Q: What does r²SCAN+rVV10 give for orthorhombic La3FeAl2O9 [Cmmm, No. 65]?
A: The density of states within about 0.4 eV of the Fermi energy is 0.141 states/eV per atom and the spin polarization near the Fermi level is -78.76 %.

Task: estimate the LDA result for tetragonal InAl2F9 [P4/mmm, No. 123] (under an applied pressure of 6 GPa).
Answer: volume 13.1 Å³/atom

Q: What does PBE+D3(BJ) give for NaLiB2O4 [I-4] (remark: doubtful: the cell isn't fully relaxed)?
A: The electron band mass is 0.64 m_e.

Task: estimate the PBE+D3(BJ) result for orthorhombic Mo3ReS8 [Pmm2, No. 25].
Answer: a 3.134 Å, b 12.06 Å, lattice parameter c 5.452 Å, ρ_calc 5.886 g/cm3, average nearest-neighbour interatomic distance 2.392 Å and minimum first-shell distance around S 2.369 Å

Q: What does PBE+D3(BJ) give for trigonal AlBP2 [P-3m1, No. 164]?
A: The density of states within about 0.2 eV of the Fermi energy is 0.315 states/eV per atom.

Q: What does r²SCANh give for tetragonal tin dioxide [P42/nmc, No. 137]?
A: The theoretical band gap Eg is 2.35 eV.
Measurements on SnO2 (rutile, P42/mnm) find a band gap of 3.62 eV (298 K).

Task: estimate the HSE06@PBE result for t-hafnium oxide (under biaxial strain of +1.5% in the (001) plane, other dimensions fixed).
Answer: theoretical Eg (direct) 6.446 eV
Measurements on unstrained HfO2 (phase not stated) find a smallest direct gap of 5.9 eV.

Q: What does MEAM (force field) give for tetragonal MnFeNi6 [P4/mmm, No. 123] (+1.6% [001] uniaxial strain)?
A: The volume is 11.3 Å³/atom.

Task: estimate the GGA-PBEsol result for tetragonal GaAl2 [I4/mmm, No. 139] (+1.6% [100] uniaxial strain) (remark: doubtful: the k-mesh, or the interpolation on it, may be too coarse).
Answer: density of states within about 0.2 eV of the Fermi energy 0.356 states/eV per atom, average vF 13.22 10⁵ m/s, E_strain 1.243 meV per atom and uniaxial normal stress (compression negative) 1.847 GPa

Task: estimate the GGA-PBEsol result for trigonal ordered Cd0.2Zn0.8S [P3m1, No. 156] ((0001)-plane biaxial strain: +1%).
Answer: volume 20.5 Å³/atom

Q: What does GGA-PBE give for trigonal PbCdTe2 [P3m1, No. 156] (under an applied pressure of 0.5 GPa)?
A: The hole conductivity effective mass (directional harmonic mean) is 0.409 m_e.

Q: What does GGA-PBE give for YGa2N3 [P-3m1]?
A: The bulk modulus B0 is 175 GPa.

Q: What does GGA-PBE give for trigonal Nb2CN [P3m1, No. 156]?
A: The density of states within about 0.4 eV of the Fermi energy is 0.394 states/eV per atom.

Task: estimate the GGA-PBE result for monoclinic HfSi2N4 [Cc, No. 9] (-3.6% [100] uniaxial strain).
Answer: electron band mass 0.51 m_e

Task: estimate the r²SCAN result for rhombohedral La2CF [R-3m, No. 166].
Answer: density of states within about 0.2 eV of the Fermi energy 0.346 states/eV per atom and average vF 5.905 10⁵ m/s

Q: What does GGA-PBEsol give for tetragonal Ti3Ta3C4N2 [P4mm, No. 99] ([110]–[001] shear strain: +3.6%)?
A: The density of states within about 0.4 eV of the Fermi energy is 0.358 states/eV per atom.